First-principles data

With GGA-PBE, we obtain for KLi2Bi in Pmmn a magnetic moment of 0.0 μB/atom.
Calculations on Mg(SO<sub>3</sub>F)<sub>2</sub>·H<sub>2</sub>O in P2/c with HSE06+D3 yield a theoretical band gap of 7.8 eV.
With r²SCAN, we obtain for hexalithium uranate in R-3m a shear modulus of 42 GPa and a Young's modulus of 108 GPa.
Calculations on Rb<sub>3</sub>GeSe<sub>3</sub> in C2/m with r2SCAN+rVV10 yield a formation energy of -1.2 eV/atom.